Calculated properties

Calculations on the migration of a substitutional Mg impurity atom into a neighboring V_Ta in elemental tantalum (space group Im-3m) (2.86 Å jump with fractional vector 0.5, 0.5, 0.5) with RPBE (remark: not checked against measurements) yield an energy barrier of 0.52 eV.